Calculated properties

Formula  Space group  Case  Functional  Remark  Result
Si$_2$H$_6$* on Ni/Si-terminated NiSi(111) precovered with 2.6 PF$_3$/nm²  -  simulation cell of 1.16 nm² in the surface plane  rev-vdW-DF2  this method missed its lab check on clean surfaces  adsorption energy (negative values indicate binding) -0.39 eV
amorphous SiO2 with 4.1 OH per nm²  -  reaction (O)2Zr(C5H5)(NMe2)* + H2O → (O)2Zr(C5H5)(OH)* + HNMe2 (co-reactant's ligand exchange; following O-H* + ZrCp(NMe2)3 → O-Zr(C5H5)(NMe2)2* + HNMe2 and then O-H* + O-Zr(C5H5)(NMe2)2* → (O)2Zr(C5H5)(NMe2)* + HNMe2; the grafted Zr is bonded to two O of the surface), 1.45 nm² cell  HSE06-D3(BJ)//r2SCAN+rVV10  one patch of a glass that a learned potential made; the reference surface relaxed to a lower form  calculated pre-reaction bandgap of the thin slab with surface states included 4.83 eV; position of the slab's highest filled level on the vacuum scale prior to the reaction step -6.07 eV; pre-reaction slab LUMO (vs. vacuum) -1.24 eV; calculated thin-slab E$_g$ at the TS including surface states 4.71 eV; calculated post-reaction bandgap of the thin slab with surface states included and any volatile product desorbed 5.72 eV; highest occupied orbital energy E$_{HOMO}$ of the reacted slab (vacuum level at zero, any gaseous product desorbed) -6.87 eV
Al(CH$_3$)$_2$* on Al/Sc-terminated Al$_3$Sc(111) precovered with 8.6 Cl*/nm²  -  simulation cell of 1.16 nm² in the surface plane  RPBE//rev-vdW-DF2  the same calculation in rev-vdW-DF2 missed its lab check on clean surfaces; the layer rearranges into a higher form than its reference, and a lower one may exist; it binds differently on the clean surface  change in E$_{ads}$ with respect to the pristine surface (positive = less strongly bound) 0.07 eV
substitutional silver on an tungsten site in a-W$_{39}$Si$_{23}$N$_{38}$  -  averaged over the different sites  PBEsol on r2SCAN geometries  not checked against measurements; a learned potential made the glass; only 1 site gave a value; sites were chosen for an easy hop of the host's atom  binding energy of the solute–V_W pair at neighbouring sites (positive = bound) 1.20 eV; activation energy offset from tungsten self-diffusion by vacancy hopping (migration energy difference minus vacancy binding energy) -1.62 eV
amorphous oxide with a metal composition of In:Ga:Zn = 2:1:2  -  metal with a share of the trapped electrons at interstitial H (charge -1; with two electrons trapped on metals)  HSE06 ΔSCF on r2SCAN geometries  not checked against measurements; a learned potential made the glass; some sites may ionize in a larger cell; most sites include a lasting rearrangement of the glass; most sites are probably less stable than at charge +1  site-to-site variation (1σ) in the Ga 2p core-level shift across the 4 sites where the atom in question is Ga 0.30 eV
reaction PtCl2(CO)2* → PtCl(CO)2* + Cl* on Si-terminated PtSi(011) (axes b < a < c) precovered with 5.7 Cl per nm²  -  simulation cell of 1.58 nm² in the surface plane  harmonic transition-state theory on optB88-vdW//rev-vdW-DF2  the same calculation in rev-vdW-DF2 missed its lab check on clean surfaces' barriers; the saddle has no imaginary mode on a rigid slab; the surface itself rearranges; the saddle is mainly another motion than the bond's breaking; may be too fast, as any rise to the separated fragments isn't counted  200 °C forward rate constant, log10(k/s⁻¹) -4.3; 300 °C forward rate constant, log10(k/s⁻¹) -1.7; 400 °C forward rate constant, log10(k/s⁻¹) 0.2; log₁₀ of the reaction probability per gas-surface collision at 300 °C, without blocking by the layer -13.9
wurtzite GaN  No. 186  N-site As complexed with Ga-site Fe, charge -1, spin 2, about C1 symmetry, nucleus: Fe with 3 N at 1.98 to 2.08 Å and 1 As at 2.31 Å, part of the defect and with the most spin  PBEsol on HSE06 geometries  transition-metal guests' couplings missed their lab check; the orbital term is left out, and may be large  A$_{iso}$(⁵⁷Fe) -8.17 MHz; iron-57 axial hyperfine constant (A∥ − A$_{iso}$)/2 4.88 MHz
alpha-Al$_2$O$_3$  No. 167  Al-site Sc, charge -1, spin 1/2, about C1 symmetry, nucleus: O with 3 Al at 1.81 to 1.95 Å and 1 Sc at 2.19 Å, 2.19 Å from the atom with the most spin, the 2nd highest in isotropic coupling's size of 3 such  r2SCAN on HSE06 geometries  -  electric quadrupole interaction constant eQV_zz/h of O-17 2.77 MHz; site spin magnetisation (Voronoi-cell integration) 0.018 electrons
InGaZnO$_4$ (amorphous)  -  O atom (bonded to 2 Ga and 1 Zn; 3.03 Å from the defect) at an O vacancy with one H 2.2 Å away (charge -1; as H on metal; the missing O was bonded to 1 In, 1 Ga and 1 Zn; the metals nearest to the vacant site are In at 1.6 Å, Ga at 1.7 Å, Zn at 2.5 Å, Zn at 2.7 Å and Ga at 3.7 Å)  LAK on r2SCAN geometries  such values missed their lab check; a learned potential made the glass; metals trap two of the electrons, and in HSE06 such forms are almost never as stable as charge +1  ¹⁷O C_Q 4.37 MHz
α-quartz GeO2  P3121  F on O's site next to F on O's site, charge -1, spin 1/2, about C1 symmetry, nucleus: Ge with 3 O at 1.81 to 1.82 Å and 1 Ge at 2.67 Å, 2.67 Å from the atom with the most spin  PBEsol on HSE06 geometries  this charge is never the stable one  ⁷³Ge quadrupolar coupling constant 38.6 MHz; site spin magnetisation (Voronoi-cell integration) 0.263 electrons
MnCl$_2$ (10$\bar{1}$4)  -  reaction Mn(THF)2* + 2 Cl* → Mn vacancy + MnCl2(THF)2(g) at a top Mn atom (originally bonded to 5 Cl), lateral cell area of 1.58 nm²  HSE06-D3(BJ)//r2SCAN+rVV10  not checked against measurements; a state may be metastable  desorption energy (E$_{des}$) of the etch product 2.62 eV
rutile SnO2  P42/mnm  Ga on Sn's site next to interstitial H, charge 0, Cs symmetry, local vibrational mode: the 2nd highest of 4, a bend or wag of H across its bond to O  r²SCAN  -  mode frequency (harmonic) 1066 cm-1
cubic AlAs  -  As-site O, charge -1, Cs symmetry, local vibrational mode: the 2nd highest of 8  HSE06 at r2SCAN's lattice  -  vibrational wavenumber in the harmonic approximation using a cell with 64 sites and a single k point 457 cm-1
cubic SrTiO$_3$ (Pm-3m) doped with Hf on 12.5% of the Ti sites (2.1×10²¹ cm⁻³)  -  neutral dopants on a regular lattice, r2SCAN cell of the dopant-free crystal, SOC off  r²SCAN  not checked against measurements; forms that distort the whole host were lower  ΔE$_C$ on doping, lowest sublevel of the split edge 0.053 eV; CB-edge spectral weight in the lowest split level 72 %; change in energy on doping of the second-lowest level arising from the conduction band edge splitting 0.444 eV; spectral weight of the second-lowest CBM-derived level 25 %
gaseous SiMe3(NHSiMe3)  -  name: hexamethyldisilazane (HMDS)  binary-encounter-Bethe (BEB) theory on Hartree-Fock orbitals with an ωB97M-V threshold  this method missed its lab check  total electron-impact ionization cross section at the peak 25.7 Å²
HfSiO4  I41/amd  Si on Hf's site next to Si on Hf's site, charge +2, spin 1, about C1 symmetry, nucleus: O with 1 Si at 1.70 Å and 1 Hf at 2.36 Å, with the most spin  r2SCAN on HSE06 geometries  in a test radical the isotropic part was over 25% off the all-electron value  Fermi contact hyperfine coupling a$_{iso}$ of ¹⁷O -44.9 MHz; axial component of the ¹⁷O hyperfine tensor, (A∥ − A$_{iso}$)/2 -61.1 MHz